Computed values

tetragonal AuCsBr₃ perovskite in I4/mmm, no. 139, on the r2SCAN+rVV10 structure
functional: G0W0 and the Wannier-Mott model, for the lowest exciton, which may be dark or indirect
remark: estimated for the indirect exciton, with the direct one at 0.93 eV, and with the binding by the Wannier–Mott model
calculated Eg (optical): 0.88 eV
experiment: optical gap = 1.6 eV (distorted perovskite, optical reflectivity)

gamma-CuBr in F-43m, on the r2SCAN structure
functional: r2SCAN with independent particles and G0W0's gap, where absorption reaches 1 per μm
calculated Eg (optical): 2.46 eV
experiment: band gap = 2.94 eV (cubic, 300 K, direct)